DFT results

According to r2SCAN+rVV10, AlN(10-10) with one OH on each top Al and one H on each top N, after adsorption of 8.6 HCl per nm² (0.93 nm² cell) (remark: a rebuilt layer, which a real surface needn't reach; from a provisional projection; the starting surface has a lower form) has a mean Cl-Al ICOHP for added Cl bonded to 1 Al of -5.61 eV and a mean Cl-Al bond order (ICOBI) for added Cl bonded to 1 Al of 0.64.